- AgHS (space group Aem2, #39), nanosheet, 1L: HSE06+D3 conduction band minimum below the vacuum level 2.9 eV